| Crystal | Symmetry | System | Method | Remark | Result |
|---|---|---|---|---|---|
| a single Co adatom on Cu(100) with Sb in a quarter of its top layer | - | - | r2SCAN+rVV10 | this method missed its lab check on metal adatoms; the added element's arrangement is assumed; one such structure, met by chance | adsorption energy from the free atom, once it has entered or rearranged the surface -4.139 eV |
| aqueous [Bi(H3SiO4)2(H2O)3]⁺ | - | roughly square pyramidal, singlet, ligand bound by 2 O, protonated at O ×6; ligand, in any protonation state: silicate | ωB97M-V/SMD//B3LYP-D4 with no outer waters | - | lowest Wiberg bond order from Bi to the ligand's O 0.57; highest Wiberg bond order from Bi to the ligand's O 0.60; lowest Wiberg bond order from Bi to water 0.16; highest Wiberg bond order from Bi to water 0.27 |
| bond scission in SiH3N(CH3)2* giving N(CH3)2* and SiH3* on the Si-terminated (110) facet of Mo3Si bearing 8.9 Si adatoms per nm² | - | in-plane cell area 1.35 nm² | harmonic transition-state theory on r2SCAN+rVV10//rev-vdW-DF2 | the same calculation in rev-vdW-DF2 missed its lab check on clean surfaces' barriers; may be too fast, as any rise to the separated fragments isn't counted | log10 of the forward rate constant in s⁻¹ (200 °C) 11.3; log10 of the forward rate constant in s⁻¹ (300 °C) 11.5; log10 of the forward rate constant in s⁻¹ (400 °C) 11.7; log10 of the reaction probability per collision from the gas (300 °C) 0.0 |
| beta-Ga2O3 | C2/m, no. 12 | Ca atom occupying a Ga lattice site, Wyckoff position 4i, 6-fold coordinated by O, average bond length 2.00 Å | r²SCAN | - | Bader charge of the Ca atom (defect charge +1) 1.57 e |
| amorphous In-Zn oxide (In:Zn = 2:1) | - | O atom (bonded to 3 In; to 3 In and 1 Zn without the defect; 1.52 Å from the defect) at interstitial H (charge +1; as a hydroxyl; nearest metals In at 2.6 Å, In at 2.7 Å, In at 2.7 Å, Zn at 2.8 Å and In at 2.9 Å) | LAK on r2SCAN geometries | such values missed their lab check; a learned potential made the glass; includes a lasting rearrangement of the glass | quadrupole coupling C_Q of ¹⁷O 2.66 MHz |
| 2H-MoTe2 | P63/mmc, no. 194 | Sr atom occupying a Mo lattice site | G₀W₀@r2SCAN + r2SCAN+rVV10 relaxation energies | not converged with the cell's size; not checked against measurements | transition level above valence band (0/-1) 0.34 eV |
| baddeleyite-type HfO2 | - | Si atom occupying a Hf lattice site next to a W atom occupying a Hf lattice site, charge 0, spin 1, about C1 symmetry, nucleus: Hf with 7 O at 2.03 to 2.30 Å, 3.32 Å from the atom with the most spin | HSE06 | hardly checked against measurements for such a metal; the isotropic part lacks core polarization | principal ¹⁷⁷Hf hyperfine value (smallest in size) 9.31 MHz; principal ¹⁷⁷Hf hyperfine value (middle in size) 9.71 MHz; principal ¹⁷⁷Hf hyperfine value (largest in size) 10.5 MHz |
| rutile O2Ti | P42/mnm, no. 136 | Pd atom occupying a Ti lattice site, charge +2, spin 1, about Cs symmetry, nucleus: Ti with 6 O at 1.81 to 2.14 Å, 2.14 Å from the atom with the most spin | r2SCAN on HSE06 geometries | hardly checked against measurements for such a metal; a lower, rearranged state exists; in a test radical the isotropic part was over 25% off the all-electron value | isotropic ⁴⁷Ti hyperfine coupling a 3.59 MHz; axial ⁴⁷Ti hyperfine coupling b (A∥ = a + 2b) -0.04 MHz |
| one Y atom on free-standing monolayer 1T-HfSe2 with two Se vacancies, one in each face and as close as they can be | - | - | rev-vdW-DF2 on r2SCAN+rVV10 geometries | the same calculation in r2SCAN+rVV10 missed its lab check; may not be converged; the empty opening is metastable | energy relative to the free atom (at the transition state for passing through) -3.37 eV; energy relative to an adatom on the pristine sheet (at the transition state for passing through) 0.98 eV |
| α-cristobalite SiO2(101) slab with 4.9 single Si–OH groups per square nanometer of surface | - | reaction O-SiH3* + OH → O-SiH2* + H2O (hydrogen abstraction by a radical; following O-H* + SiH3(NiPr2) → O-SiH3* + HNiPr2; the grafted Si is bonded to one O of the surface), in-plane supercell area of 1.63 nm² | HSE06-D3(BJ)//r2SCAN+rVV10 with a ωB97M-V cluster correction | not checked against measurements | reaction energy (from the separated reactants to the separated products) -1.12 eV; reaction energy (from the separated reactants to the adsorbed products, before desorption) -1.71 eV; desorption energy of the gaseous product 0.59 eV |
| zinc-blende GaP | F-43m | Sb on Ga's site, net spin 0 μB at charge +2 and 1 μB at charge +1 | HSE06 | from an extrapolated curve; such barriers missed their lab check, and real ones can be far lower | classical capture barrier from the configuration-coordinate curves (electron capture at charge +2) 1.44 eV |
| wurtzite BeO | P63mc, no. 186 | F atom occupying an O lattice site next to a H interstitial, defect charge of -2 | r²SCAN | such values missed their lab check | initial-state O 1s binding-energy shift from the perfect crystal (one atom 4.4 Å from the defect's centre) -2.04 eV |
| a single Mn adatom at an A step (with a square microfacet) of Ru(0001) | - | - | r2SCAN+rVV10 | this method missed its lab check on barriers; the program warned about an electronic state; the slab's magnetism may be an artefact | barrier for descending the step by exchange, from its upper edge 0.842 eV; Ehrlich-Schwoebel barrier by exchange (descent saddle less terrace saddle) 0.942 eV |
| In2O3 (Ia-3) with Se on 3.12% of the In sites (9.5×10²⁰ cm⁻³) | - | periodic array of neutral dopants, site beside 6 O, at the undoped r2SCAN lattice, site symmetry 1, no spin-orbit coupling | TASK on r2SCAN geometries | not checked against measurements; another form is close in energy, and other methods may prefer it | Fermi level above the conduction band edge 0.990 eV |
| diamond cubic Si | - | substitutional Bi next to substitutional Te, total spin moment of 1 μB in the +2 charge state and 0 μB in the +1 charge state | r²SCAN | one charge is never the lowest (negative U); it has rearranged away from the named sites; the pair isn't bound at some charges; other motions may carry the capture; one charge would lose its carrier to a band; from an extrapolated curve; such barriers missed their lab check, and real ones can be far lower | Marcus capture barrier (electron capture at charge +2) 0.19 eV |
| amorphous In-Ga-Zn oxide (In:Ga:Zn = 1:4:1) | - | Ga atom (bonded to 5 O; 3.86 Å from the defect) at interstitial H (charge +1; as a hydroxyl; nearest metals Zn at 2.4 Å, Ga at 2.6 Å, In at 2.7 Å, Ga at 2.9 Å and Ga at 3.3 Å) | HSE06 on r2SCAN geometries | such values missed their lab check; a learned potential made the glass | quadrupole coupling C_Q of ⁷¹Ga -27.0 MHz |
| bare Al(111) substrate | - | ordered monolayer of the phosphonic acid C11H26NO3P (R-PO(OH)2 → RPO3H* + ½ H2, R = 11-aminoundecyl) | BEEF-vdW on rev-vdW-DF2 geometries | this kind of calculation missed its lab check | packing density with the lowest energy per molecule (out of 3.63, 4.15 and 4.84) 3.63 molecules/nm² |
| amorphous mixed oxide of indium, gallium and zinc in the atomic proportions 2:1:2 | - | Zn atom (bonded to 4 O; 3.93 Å from the defect) at an O vacancy holding one H (charge -1; as H on metal; the missing O was bonded to 2 In and 2 Zn; nearest metals In at 2.0 Å, Zn at 2.0 Å, In at 2.1 Å, Zn at 2.3 Å and Ga at 3.4 Å) | LAK on r2SCAN geometries | such values missed their lab check; a learned potential made the glass; it may ionize in a larger cell; metals trap two of the electrons, and in HSE06 such forms are almost never as stable as charge +1 | quadrupole coupling C_Q of ⁶⁷Zn -16.2 MHz |
| Ge(100)-2×1 with the dangling bond of every dimer atom saturated by one Br | - | etch step (*Ge)2(*GeBr)GeBr + H2O(g) → (*Ge)2GeBr(OH) + *GeHBr (H2O breaking the Ge-Ge dimer bond), simulation cell of 1.28 nm² | RPBE//r2SCAN+rVV10 | r2SCAN+rVV10 missed its lab check on barriers | activation barrier (from the adsorbed state) 2.04 eV; transition-state energy (relative to the separated reactants) 2.20 eV; reverse barrier 0.24 eV; overall barrier (largest rise from any state to a later one) 2.20 eV |
| polar orthorhombic (Pca21) ZrO2 with Ca on 6.25% of the cation sites and Mo on 6.25% of the cation sites | - | stress-free, one quasi-random Zr28Ca2Mo2O64 cell | r2SCAN+rVV10 | not checked against measurements; uncertain, as one strain is very soft | Hill bulk modulus 181 GPa; Hill shear modulus 97 GPa |
| ordered GeSe0.25S0.75 | P-1, no. 2 | Mo atom occupying a Ge lattice site, atomically ordered alloy, substitution at the 2i Wyckoff site, 3 neighbouring S atoms, average site–S distance 2.44 Å | r2SCAN+rVV10 with HSE06 band edges | a charge may not be stable; less sure for a partly filled d or f shell | transition level above valence band (0/-1) 1.03 eV; transition level below conduction band (0/-1) 0.59 eV; transition level above valence band (-1/-2) 1.23 eV; transition level below conduction band (-1/-2) 0.39 eV |
| oxygen vacancy (V_O) in the vicinity of the HfO2/Ge(001) interface | - | 0.2 Å into the amorphous HfO2 from interface 2, the lower (001) face of Ge against HfO2, at a site bonded to 2 Ge + 1 Hf | TASK | one site in one model; one charge is only metastable; includes a wider rearrangement of the stack; the carrier is trapped on other atoms nearby; the same calculation in HSE06 missed its lab check | transition level above valence band of Ge (+1/0) -1.43 eV |
| reaction Ti(N(CH3)2)3(Cp)* → Ti(N(CH3)2)2(Cp)* + N(CH3)2* on N/Ti-terminated TiN(100) | - | - | RPBE//rev-vdW-DF2 | the reactant is unbound in this method, so this means little | activation barrier from the adsorbed reactant 1.15 eV |
| NbP | I41md | free-standing 1.09 nm thick (112) film, 10 atomic layers, unlike faces with the top one Nb-terminated, with 3.4 H atoms/nm² adsorbed in an ordered layer on the top face, 300 K, current along [1-10] | RPBE on rescaled r2SCAN geometries | not checked against measurements; functionals differ widely on its moments | ballistic conductance per width (Fermi level shifted by -0.2 eV) 1.69 G₀/nm; ballistic conductance per width (Fermi level shifted by -0.1 eV) 2.11 G₀/nm; ballistic conductance per width (Fermi level shifted by +0.1 eV) 3.43 G₀/nm; ballistic conductance per width (Fermi level shifted by +0.2 eV) 3.69 G₀/nm |